DFT results

trigonal Ag₃AuInNi₆Sn [P3m1] by rev-vdW-DF2 (remark: doubtful: it includes the strain energy of another functional's geometry) => energy of mixing from Ni6AuAg3In2 and Ni6AuAg3Sn2 in the P3m1 structure -1.875 meV/atom